DFT results

When a neutral N vacancy defect (next to 3 Ta and 1 W) in TaWN2 (space group No. 156) (referenced to the elemental phases, 32 atoms per supercell, biaxial ε∥ = +0.8% in (0001)) is calculated with DFT (PBE), the defect formation energy is 1.32 eV.
We ran SevenNet-0 (machine-learned potential) on a neutral Se vacancy defect in Ca4Te3Se (space group No. 221) (32-atom host supercell, chemical potentials taken from the elemental phases) and found that its defect formation energy is 2.61 eV.
We ran SevenNet-0 (machine-learned potential) on a neutral Si-on-Ge antisite defect (site 1 of 3) in Ge3Si (space group No. 166) (72-atom supercell, Si-rich conditions) and found that its defect formation energy is 0.00 eV.
When a neutral Al vacancy defect in B3 AlP (54-atom supercell, P-rich conditions) is calculated with DFT (PBE), the defect formation energy is 3.66 eV.
When a neutral Si vacancy defect (site 3 of 4) in GeSi4C4Sn (space group No. 8) (30-atom host supercell, chemical potentials taken from the elemental phases) is calculated with DFT (PBEsol), the defect formation energy is -1.25 eV.
When a neutral Se vacancy (6-fold site) in Ni6MnSe8 (space group Fm-3m) (30-atom cell, from the pure elements) is calculated with MACE-MPA-0 (machine-learned potential), the defect formation energy is 1.76 eV.
When a neutral Ba vacancy (site 2 of 2) in 4H-BaRuO3 (space group P63/mmc) (40-atom cell, from the pure elements) is calculated with DFT (r2SCAN) (remark: doubtful: it includes the strain energy of another functional's geometry), the defect formation energy is 6.51 eV.
When a neutral Cd interstitial in CdHgSTe (space group R3m) (28-atom cell, from the pure elements) is calculated with PBE+D3(BJ) (remark: doubtful: it includes the strain energy of another functional's geometry), the defect formation energy is 0.93 eV.
When a neutral Cl vacancy defect (4-fold site) in KLaCl4 (space group No. 166) (24-atom host supercell, chemical potentials taken from the elemental phases) is calculated with DFT (PBE), the defect formation energy is 4.12 eV.
We ran DFT (r2SCAN) on a neutral interstitial Li atom in K6MgO4 (space group No. 186) (44-atom host supercell, chemical potentials taken from the elemental phases) and found that its defect formation energy is 1.26 eV.
When a neutral Sn vacancy defect in SnSiO4 (space group No. 7) (24-atom host supercell, chemical potentials taken from the elemental phases) is calculated with DFT (PBEsol) (remark: doubtful: the cell isn't fully relaxed), the defect formation energy is 9.48 eV.
When a neutral Y-on-Hf antisite defect (next to 2 Co) in Y3Hf3CoHg2 (space group No. 38) (27-atom host supercell, chemical potentials taken from the elemental phases) is calculated with DFT (r2SCAN) (remark: doubtful: it includes the strain energy of another functional's geometry), the defect formation energy is 0.17 eV.